compound	space group	system	method	remark	result
α-cristobalite SiO2(101) with 4.9 single silanols per nm²	-	band of the symmetric Si-C stretch of CH3 bonded to Si (mixed with the symmetric Si-O stretch of O bonded to two Si; one mode per cell) at the reacting site before the step O-SiMe3* + AlCl3 → O-AlCl2* + SiMe3Cl (earlier: SiMe3(NMe2) binds at O-H and loses NMe2 as HNMe2), 1.6 nm² cell	rev-vdW-DF2	not checked against measurements; less sure, as it couples to atoms that were held	infrared intensity (per cell, field normal to the surface) 4.4 km/mol
monoclinic ZrO2	-	Si dopant on a Zr site neighboring interstitial O, charge +1, spin 1/2, about C1 symmetry, nucleus: Zr with 8 O at 2.04 to 2.71 Å, 2.71 Å from the atom with the most spin	DD-PBE0 on HSE06 geometries	the isotropic part lacks core polarization	axial ⁹¹Zr hyperfine coupling b (A∥ = a + 2b) 0.28 MHz
Ce-substituted Pca2₁ Hf0.5Zr0.5O2, 12.5% of cation sites	-	uniform cation-plane-crossing switching path through Pbcm (oxygen crosses), (111) film, ε_biax = +2%, one quasirandom Hf14Zr14Ce4O64 cell	r2SCAN+rVV10	-	mean travel of the anions relative to the cations 0.805 Å; effective charge of an anion over its travel -2.04 e
gaseous Ni(OH)(iPr-amd)	-	name: (N,N'-diisopropylacetamidinato)(hydroxo)nickel	ωB97M-V//ωB97X-D3(BJ)	-	ground-state spin multiplicity 3
step Rh(acac)(CO)2* → Rh(CO)2* + acac* on an Rh(111) slab carrying 6.4 preadsorbed CH3 per nm²	-	1.57 nm² cell, acac: acetylacetonate	rev-vdW-DF2	DFT didn't follow the whole path	Rh-O distance in the transition state (breaking bond) 2.80 Å; magnitude of the transition state's imaginary frequency (rigid slab) 76 cm-1; net Bader charge on the adsorbate in the transition state -0.78 e; zero-point correction to the forward barrier -0.04 eV
HNMe2 adsorbed on hydroxylated α-Al2O3(0001), with 5.1 terminal OH and 5.1 bridging OH per nm²	-	coverage 0.73 per nm², reacted: C2H8N (with H from the surface, unbound)	HSE06-D3//r2SCAN+rVV10	not checked against measurements; other products may be lower	reactive adsorption energy from the gas (negative if exothermic) -1.97 eV
amorphous Si3N4 with NH2 and NH (rearranged configuration)	-	one impact of a neutral 25 eV Ne atom, incidence: normal, impact parameters: 1.12 Å (N, 4.2 Å deep) and 0.41 Å (Si, 5.2 Å deep), slab temperature: 0 K, depth origin: topmost host atom, positive downward	r2SCAN molecular dynamics	one trajectory, not a mean; a learned potential made the glass	kinetic energy of the slab (at 147.4 fs) 8.09 eV; kinetic energy of the slab (at 187.9 fs) 6.78 eV; kinetic energy of the slab (at 228.4 fs) 5.21 eV
14.9 Cl/nm² adsorbed on the initially bare 4H-SiC (11-20) surface	-	reaction Cl(g) → Cl(surface), surface unit cell of 1.07 nm²	HSE06//r2SCAN+rVV10	r2SCAN+rVV10 missed its lab check on metals; a rebuilt layer, which a real surface needn't reach	mean reaction energy (from zero up to this coverage) -2.99 eV
bare TiSi2 (001) substrate (C54 phase)	-	Ru atom (bonded to 4 C, and to 2 Si and 2 Ti of the surface) of intact adsorbed RuCp2, coverage 0.64 × 10¹⁴ cm⁻²	PBEsol ΔSCF on r2SCAN+rVV10 geometries	not checked against measurements; the thin slab distorts; the surface is metastable, as it has a lower form; partly dissociated, with a bond stretched by over 18%; a bond of the surface opens; less sure for a transition metal in a compound	core-level Ru 3d5/2 binding-energy shift (relative to Ru bonded to 10 C in gaseous RuCp2, after adding the adsorbate-free surface's work function) -2.67 eV
interstitial B atom in the subsurface layers of the Si/Ti-terminated Ti5Si3(0001) slab	-	2.1 B atoms/nm², lowest-energy site within 2.15 Å below the surface	rev-vdW-DF2	-	vibrational frequency of B in the fixed host (lowest of three modes) 532 cm⁻¹; vibrational frequency of B in the fixed host (middle of three modes) 583 cm⁻¹; vibrational frequency of B in the fixed host (highest of three modes) 586 cm⁻¹
a-In-Zn-O (cation ratio In:Zn = 1:1)	-	interstitial H (charge 0; as H on metal; nearest metals Zn at 1.7 Å, In at 2.1 Å, Zn at 2.4 Å, Zn at 2.9 Å and In at 3.0 Å)	HSE06 hybrid DFT	not checked against measurements; a learned potential made the glass; the structure isn't a minimum in HSE06	energy relative to the mean of the two neighbouring charge states (positive if this form is never stable, counting only the hydride at -1) 2.13 eV
a-Ga-Zn-O (cation ratio Ga:Zn = 5:1)	-	O atom (bonded to 3 Ga and 1 Zn; to 2 Ga and 2 Zn without the defect; 3.73 Å from the defect) at interstitial H (charge -1; as a hydroxyl; nearest metals Ga at 2.3 Å, Ga at 2.4 Å, Ga at 2.6 Å, Ga at 2.7 Å and Zn at 3.1 Å)	LAK on r2SCAN geometries	such values missed their lab check; a learned potential made the glass; metals trap two of the electrons	quadrupole coupling C_Q of ¹⁷O -3.66 MHz
Si0.5Ge0.5(100), with OH on each dimer's Si and H on its Ge, on alternate sides of the row	-	reaction O-H* + InMe3 → O-InMe2* + CH4 (first ligand exchange), 1.22 nm² cell	rev-vdW-DF2//r2SCAN+rVV10	r2SCAN+rVV10 missed its lab check on barriers; one random arrangement of the alloy	activation barrier (from the adsorbed state) 0.68 eV; transition-state energy (relative to the separated reactants) -0.19 eV; reverse barrier (from the adsorbed products) 1.36 eV
near-interface Si dangling bond with three N back-bonds at Si3N4 on both polar faces of Al0.25Ga0.75N	-	1.0 Å into the amorphous Si3N4 from interface 2, the N face, (000-1), of Al0.25Ga0.75N against Si3N4, total charge 0, reaction: Si-H + H′2 → Si-H′ + HH′	r2SCAN + transition-state theory with a kT/h prefactor	one path at one site in one model; not checked against measurements	log10 of the zero-point-corrected forward rate per second (at 125 °C) -8.3; log10 of the zero-point-corrected forward rate per second (at 400 °C) 0.6; log10 of the zero-point-corrected reverse rate per second (at 125 °C) -17.6; log10 of the zero-point-corrected reverse rate per second (at 400 °C) -4.9
W(NtBu)2(NMe2)2 adsorbed on bare MgO(100)	-	coverage 0.57 per nm², intact	r2SCAN+rVV10	-	net Bader charge on the adsorbate -0.30 e; vacuum level shift on adsorption -0.21 eV
α-In2Se3-type monolayer of AlInSe2Te with Se-Al-Te-In-Se stacking from the bottom	-	top-tetrahedral reversed form strained to the lattice of the bottom-tetrahedral polar form	HSE06 on r2SCAN+rVV10 geometries	not checked against measurements; rough at this method's coarser settings	energy relative to the polar form -92.30 meV per 5-atom cell
SiCl4 adsorbed on Ni/Si-terminated NiSi(111) precovered with 0.6 iPr-dad per nm²	-	1.54 nm² cell, iPr-dad: 1,4-diisopropyl-1,4-diazabutadiene	rev-vdW-DF2	-	net Bader charge on the adsorbate -0.06 e; work function change on adsorption 0.07 eV; highest harmonic wavenumber of the adsorbate 585 cm-1
Ru	No. 194	ordered Sb-for-Ru substitution (1 per 16 Ru sites), charge-neutral Ru15Sb cell with P-6m2 symmetry, under [0001] uniaxial tensile stress, remaining stresses zero	r2SCAN meta-GGA	run without spin, though a magnetic state lies lower at the highest stress	distance between the Ru-Ru neighbours that the load stretches most (at 0% tensile strain) 2.726 Å; distance between the Ru-Ru neighbours that the load stretches most (at 1% tensile strain) 2.746 Å; distance between the Ru-Ru neighbours that the load stretches most (at 2.5% tensile strain) 2.778 Å; distance between the Ru-Ru neighbours that the load stretches most (at 5% tensile strain) 2.837 Å; distance between the Ru-Ru neighbours that the load stretches most (at 7.5% tensile strain) 2.902 Å; distance between the Ru-Ru neighbours that the load stretches most (at 8.8% tensile strain) 2.943 Å
gaseous Mo(MeCp)2	-	name: bis(methylcyclopentadienyl)molybdenum	G0W0@ωB97X-D3(BJ)//ωB97X-D3(BJ)	not checked against measurements	binding energy of occupied level 7 (counted from the highest, with levels of like energy grouped) 9.3 eV; binding energy of occupied level 8 (counted from the highest, with levels of like energy grouped) 9.5 eV; binding energy of occupied level 9 (counted from the highest, with levels of like energy grouped) 9.7 eV; binding energy of occupied level 10 (counted from the highest, with levels of like energy grouped) 11.9 eV; binding energy of occupied level 11 (counted from the highest, with levels of like energy grouped) 12.3 eV; binding energy of occupied level 12 (counted from the highest, with levels of like energy grouped) 12.6 eV
gaseous SeO2F	-	name: fluorodioxoselenium	binary-encounter-Bethe (BEB) theory on G0W0 levels//ωB97X-D3(BJ)	not checked against measurements	total electron-impact ionization cross section at 15 eV 0.326 Å²; total electron-impact ionization cross section at 20 eV 1.55 Å²; total electron-impact ionization cross section at 30 eV 3.80 Å²; total electron-impact ionization cross section at 50 eV 6.12 Å²; total electron-impact ionization cross section at 70 eV 6.98 Å²; total electron-impact ionization cross section at 100 eV 7.25 Å²
a-In-Zn-O (cation ratio In:Zn = 1:2)	-	O atom (bonded to 2 In and 2 Zn; 2.74 Å from the defect) at an O vacancy holding one H (charge -1; as H on metal; the missing O was bonded to 4 Zn; nearest metals Zn at 1.8 Å, Zn at 1.8 Å, Zn at 2.0 Å, Zn at 2.1 Å and Zn at 2.9 Å)	LAK on r2SCAN geometries	such values missed their lab check; a learned potential made the glass; it may ionize in a larger cell; metals trap two of the electrons, and in HSE06 such forms are almost never as stable as charge +1	quadrupole coupling C_Q of ¹⁷O 1.01 MHz
Ge	Fd-3m	C on Ge's site at the Lomer edge dislocation, Burgers vector 1/2⟨110⟩, line along ⟨110⟩, glide plane (001), core structure: 5/7 ring, one defect per 16.1 Å of line	r2SCAN meta-GGA	the crystal between the cell's cores is strongly sheared	distance from C to its nearest atom (at the core, charge 0) 2.01 Å; Löwdin charge of C (at the core, charge 0) -0.67 e; distance of its best site from the core's centre (charge 0) 4.5 Å; excess Voronoi volume of its best site in the clean core (charge 0) -10.7 %
iridium silicide IrSi	No. 62	vacancy-mediated Be diffusion, Si-site species + V_Si pair, cell setting with b < a < c	r2SCAN meta-GGA	this method missed its lab check	activation energy of diffusion at a fixed vacancy concentration 0.72 eV
Cl loss from SiH2Cl2* to give SiH2Cl* and Cl* on the Si-terminated (10-12) facet of NbSi2 already carrying 16.9 Nb adatoms per nm²	-	1.53 nm² surface supercell	harmonic transition-state theory on r2SCAN+rVV10//rev-vdW-DF2	the same calculation in rev-vdW-DF2 missed its lab check on clean surfaces' barriers; the surface itself rearranges; an adsorbed state may be short-lived; it may split as it lands; the layer has a lower arrangement that the search missed; the layer is metastable; further bonds break past the saddle	log10 of the forward rate constant in s⁻¹ (200 °C) 12.4; log10 of the forward rate constant in s⁻¹ (300 °C) 12.4; log10 of the forward rate constant in s⁻¹ (400 °C) 12.4
W2C	P-31m	interstitial F, under 1 bar each of HF and H2, if no compound forms	PBEsol on rescaled r2SCAN geometries	not checked against measurements	log10 of the solubility in F atoms per host atom (100 °C) -47.4; log10 of the solubility in F atoms per host atom (400 °C) -28.3; log10 of the solubility in F atoms per host atom (800 °C) -19.4
F monomer on Ag(100)	-	-	r2SCAN+rVV10	-	distance to the nearest Ag atom (at the easiest hop's saddle) 2.19 Å; height above the clean surface's outermost atom (at the easiest hop's saddle) 1.61 Å; Bader charge (at the easiest hop's saddle) -0.73 e; magnitude of its Hirshfeld spin moment (at the easiest hop's saddle) 0.00 μB
luzonite Ga3AlAs4	P-43m	Au on Al's site, an ordered alloy	r2SCAN with HSE06 band edges	-	zero phonon line (hole capture at charge -2) 0.87 eV; relaxation energy (hole capture at charge -2) 0.14 eV; mean phonon energy (hole capture at charge -2) 19 meV; lower bound on the Huang Rhys factor (hole capture at charge -2) 7.2; classical barrier to nonradiative capture (hole capture at charge -2) 0.95 eV; emission width at 300 K (hole capture at charge -2) 0.20 eV
HCOOH* decomposition into HCO* and OH* on the Ir(211) surface carrying 1.6 acac groups per nm²	-	1.82 nm² cell, acac: acetylacetonate	optB88-vdW//rev-vdW-DF2	the same calculation in rev-vdW-DF2 missed its lab check on clean surfaces' barriers; the layer has a lower arrangement that the search missed; counts from the reactant's rearranged layer; the top may be too high, as its layer is in a higher form than the reactant's; the search may have missed a lower arrangement of the layer; the clean surface's cell may differ in width	energy of the transition state less that on the clean surface, both relative to the gas 0.27 eV
pristine (110) face of RuAl	-	ordered monolayer of the carboxylic acid C9H18O2 (R-COOH → RCOO* + ½ H2, R = octyl), 3.19 × 10¹⁴ molecules/cm², 2 per cell	BEEF-vdW on rev-vdW-DF2 geometries	this kind of calculation missed its lab check; r2SCAN+rVV10's magnetism here may be an artefact; such changes were mostly too negative	change in work function on coating -1.18 eV
layered hexagonal (held flat) AlN with Zn on 8.33% of the cation sites and Zr on 8.33% of the cation sites	-	clamped to the wurtzite phase's (0001) plane at +3% biaxial strain, one quasi-random Al40Zn4Zr4N48 cell	HSE06 on r2SCAN+rVV10 geometries	not checked against measurements	energy relative to the wurtzite film 170.9 meV per formula unit
TaN(001)–amorphous HfO2–TaN(001) junction with O added at an areal density of 4.8 nm⁻²	-	N atom (bonded to 5 Ta at 2.02 to 2.32 Å; 2.3 Å from the defect's centre; 1.4 Å into the electrode from the electrode's outer plane) at interstitial O (3.2 Å into the electrode from the electrode's outer plane) in a stack	LAK ΔSCF on r2SCAN geometries	atoms' shifts narrowly missed their lab check; one small model of the interface; the stack has a lower, rebuilt form; includes a wider rearrangement of the stack	core-level N 1s binding energy (from the Fermi level, calibrated to one measured line) 396.84 eV; core-level N 1s binding-energy shift (relative to the mean line inside the electrode without the defect) -1.13 eV
aqueous-phase oxidation of SiH3-GeH3 (a cluster representing SiGe) at the Si-Ge bond by the ClO⁻ ion	-	concerted oxidation with 3 additional explicit waters, etchant concentration 1 mol L⁻¹	DLPNO-CCSD(T)/CBS//B3LYP-D4 plus ωB97M-V/SMD solvation	this method missed its lab check; only the oxidant's O transfer was searched, and its Cl transfer may be much faster; ωB97M-V's barriers for Ge and SiGe are far above those from measured etch rates	Gibbs energy barrier at 25 °C (largest rise from the reactants or any minimum reached first) 59.7 kJ/mol; log10 of the Eyring rate per bond in s⁻¹ (25 °C, 1 mol/L of etchant) 2.3